Calculated properties

crystal  case  method  remark  lower limit of [log10 R$_{uptake}$(bare Si) − log10 R$_{uptake}$(dried SiO$_{2}$)] at 400 °C  lower limit of [log10 R$_{uptake}$(bare Si) − log10 R$_{uptake}$(dried SiO$_{2}$)] at 500 °C  lower limit of [log10 R$_{uptake}$(bare Si) − log10 R$_{uptake}$(dried SiO$_{2}$)] at 600 °C  upper bound on the base-10 logarithm of the ratio of the uptake rate on adsorbate-free silicon to that on dried SiO$_{2}$ at 400 °C  upper bound on the base-10 logarithm of the ratio of the uptake rate on adsorbate-free silicon to that on dried SiO$_{2}$ at 500 °C  upper bound on the base-10 logarithm of the ratio of the uptake rate on adsorbate-free silicon to that on dried SiO$_{2}$ at 600 °C
bare Si(100), with buckled dimers (p(2×2)) versus dried amorphous SiO2, with strained, exposed Si and 1.4 free OH per nm²  initial uptake of AsH3 with no inhibitor, under 10 Pa of precursor  transition-state theory on rev-vdW-DF2//r2SCAN+rVV10 (no better than guessing on published processes)  this method missed its lab check on sticking probabilities; first steps on ideal surfaces, not a film's selectivity; one patch of a glass that a learned potential made; the limits are for a further step that takes 1 s or no time; the slab has a lower form; this approach missed its lab check on selectivity  6.5  3.8  1.9  8.2  8.6  9.2